1. WMoSe4 [C2/m, #12]: vdW-DF-C09 (remark: doubtful) conduction-band effective mass 0.61 m0
2. Cu4Mn2SnPtS8 [Amm2, #38]: GGA-PBEsol net spin moment 0.40 μ_B/atom